Task: estimate the HISS result for interstitial O near the a-ZrO2/a-Al2O3 interface (in Al2O3 (amorphous), d = 1.5 Å from interface 1, bonded neighbours 1 Al + 3 Zr and 3 Al + 1 Zr in charge states +2 and -2, respectively) (remark: one site in one model; shallow levels aren't counted; includes a wider rearrangement of the stack; the defect moves or rebonds away from this site; its depth differs with its charge).
Answer: equilibrium charge state for E_F = E_VBM of a-ZrO2 2 e and most stable charge state when E_F lies at the CBM of a-ZrO2 -2 e

Q: What does DFT-HSE06 give for a-ZrO2/a-SiO2 interface with a nearby oxygen vacancy (layer: amorphous ZrO2, distance from interface 2: 1.3 Å, bonded atoms: 3 Zr) (remark: one site in one model; shallow levels aren't counted; the defect moves or rebonds away from this site; a nearby site is lower; a lower state of another sort isn't counted; a lower structure may be missing)?
A: The equilibrium charge state for E_F = E_VBM of a-ZrO2 is 2 e and the most stable charge state when E_F lies at the CBM of a-ZrO2 is 0.00 e.